{"formula": "NaMg14Nb", "sg": "P-6m2, No. 187", "case": "+1.5% biaxial strain parallel to (11-20)", "xc": "PBE", "DOS within ~0.4 eV of E_F [states/eV per atom]": 0.543}
{"formula": "TlGaSe2", "sg": "I222, No. 23", "measured": "TlGaSe2 (C2/c): band gap = 1.93 eV", "xc": "HSE06@PBE", "remark": "doubtful: the step to a band edge, which was taken from another method's bands, may not hold here", "computed band gap [eV]": 0.86}
{"formula": "MnCo2Pd", "sg": "P4mm, No. 99", "xc": "r²SCAN", "remark": "doubtful: it includes the strain energy of another functional's geometry", "enthalpy of formation [eV/atom]": -0.12}
{"formula": "LiCl", "sg": "I4/mmm", "measured": "LiCl (cubic, Fm-3m): formation enthalpy = -408.8 kJ/mol (298 K)", "xc": "r²SCAN+D4", "enthalpy of formation [eV/atom]": -2.05}
{"formula": "CaMn2P2", "sg": "P-3m1", "case": "spins alternating (11-20) planes", "xc": "PBEsol", "magnetization M [Bohr magnetons per atom]": 0.00}
{"formula": "CsPbI3", "sg": "Pm-3m", "case": "at 2 GPa", "xc": "HSE06@PBE", "computed band gap [eV]": 1.40}
{"formula": "YSc3Al2N6", "sg": "P3m1, No. 156", "case": "P3m1 configuration, 25% heteroatomic pairs", "xc": "r²SCAN", "enthalpy of formation [eV/atom]": -1.80}
{"formula": "Hf2ZrC3", "sg": "I4/mmm, No. 139", "xc": "PBEsol", "DOS within ~0.2 eV of E_F [states/eV per atom]": 0.141, "ab-plane unscreened plasma frequency [eV]": 3.139, "ρ_0λ averaged over transport directions [10⁻¹⁶ Ω m²]": 32.91, "ρλ perpendicular to the c-axis [10⁻¹⁶ Ω m²]": 33.32, "ρλ along the c-axis [10⁻¹⁶ Ω m²]": 32.12}
{"formula": "TaNbP2", "sg": "Imm2", "case": "+1% uniaxial strain along [100]", "xc": "r²SCAN", "computed band gap [eV]": 0.00}
{"formula": "TiBiFe2O6", "sg": "R3, No. 146", "case": "-2.25% strain along the [0001] axis, no transverse cell relaxation", "xc": "PBE", "remark": "not the ground state", "DOS within ~0.2 eV of E_F [states/eV per atom]": 0.525, "electron spin polarization in an energy window around E_F [%]": -99.97, "maximum atom-resolved spin moment [μ_B]": 4.026}
{"formula": "ordered Ga0.875Al0.125As", "sg": "Pm, No. 6", "xc": "HSE06@PBE", "computed band gap [eV]": 1.32}
{"formula": "WZrSe4", "sg": "P-6m2, No. 187", "xc": "GFN1-xTB (tight binding)", "C33 [GPa]": 70.93, "C44 [GPa]": 6.06, "polycrystalline Poisson's ratio ν (Hill average)": 0.323}
{"formula": "Mg3Pb3S4Se2", "sg": "Cm, No. 8", "xc": "PBEsol", "CBM effective mass [m0]": 0.29}
{"formula": "CdZn2SeTe2", "sg": "Cm, No. 8", "case": "-2.4% biaxial strain parallel to (010)", "xc": "PBEsol", "CBM effective mass [m0]": 0.08}
{"formula": "VW2N3", "sg": "R32, No. 155", "case": "+1.2% biaxial strain parallel to (0001)", "xc": "PET-OMat-S (machine-learned potential)", "cell volume per atom [Å³/atom]": 10.0}
{"formula": "HfSi4C5", "sg": "R3m, No. 160", "xc": "PET-MAD-S 1.6 (machine-learned potential)", "lowest optical-branch frequency at the BZ center (negative for an imaginary mode) [cm⁻¹]": 57.94}
{"formula": "NiSi2", "sg": "I4/mcm", "case": "+2.4% biaxial strain in the (001) plane", "xc": "MACE-MPA-0 (machine-learned potential)", "elastic strain energy [meV per atom]": 17.10, "avg. in-plane stress (+ = tension) [GPa]": 8.802}
{"formula": "RuIr", "sg": "P4/mmm, No. 123", "case": "+2.25% shear, axes [001] and [110]", "xc": "MACE-MPA-0 (machine-learned potential)", "lowest optical-branch frequency at the BZ center (negative for an imaginary mode) [cm⁻¹]": 116.1}
{"formula": "CrRh2O4", "sg": "Fd-3m", "xc": "MACE-MPA-0 (machine-learned potential)", "lowest optical-branch frequency at the BZ center (negative for an imaginary mode) [cm⁻¹]": 103.2}
{"formula": "Mg2ZnO3", "sg": "Immm, No. 71", "case": "+3% biaxial strain parallel to (001)", "xc": "rigid-ion Morse (force field)", "cell volume per atom [Å³/atom]": 9.8}
{"formula": "HfCo2", "sg": "Fd-3m, No. 227", "case": "3 GPa", "xc": "r²SCAN", "lowest optical-branch frequency at the BZ center (negative for an imaginary mode) [cm⁻¹]": 120.0}
{"formula": "Cd2PbP2", "sg": "P-4m2, No. 115", "xc": "PET-MAD-S 1.6 (machine-learned potential)", "cell volume per atom [Å³/atom]": 23.3}
{"formula": "C", "sg": "R-3m, No. 166", "measured": "C (diamond, Fd-3m): highest zone-centre phonon = 1332 cm⁻¹ (single crystal, T2g, Raman)", "xc": "GFN1-xTB (tight binding)", "remark": "without LO-TO splitting", "ω_max(Γ) [cm⁻¹]": 1516}
{"formula": "ScInN2", "sg": "Cm", "case": "-2.25% uniaxial strain along [010], other dimensions held", "xc": "BLYP", "elastic strain energy [meV per atom]": 6.888, "uniaxial stress (tension positive) [GPa]": -7.783}